Simulation summary

## single Mo adatom on W(110) with Al in a quarter of its top layer
RPBE results
remark: the same calculation in r2SCAN+rVV10 missed its lab check on metal adatoms; the added element's arrangement is assumed
energy change on adsorbing an isolated atom on the surface (negative if bound): -4.763 eV

## Ru monomer on Cu(100)
RPBE results
remark: the same calculation in r2SCAN+rVV10 missed its lab check on metal adatoms
energy change on adsorbing an isolated atom on the surface (negative if bound): -3.184 eV

## a single Cu adatom on one layer of pseudomorphic Mo on Ru(0001)
r²SCAN+rVV10 results
remark: this method missed its lab check on metal adatoms; the added element's arrangement is assumed
energy change on adsorbing an isolated atom on the surface (negative if bound): -3.913 eV

## single Mo adatom on Mo(110), with half a layer of O in threefold hollows (2×1)
r²SCAN+rVV10 results
remark: this method missed its lab check on metal adatoms; the adatom is metastable, as it's lower once it enters or rearranges the surface
energy change on adsorbing an isolated atom on the surface (negative if bound): -3.625 eV